First-principles data

r²SCAN predicts that ordered Ta<sub>0.5</sub>Nb<sub>1.5</sub>O<sub>5</sub> [Pm, monoclinic] has a mixing energy relative to Ta<sub>2</sub>O<sub>5</sub> and Nb<sub>2</sub>O<sub>5</sub> in the Pbam structure of 0.740 meV/atom.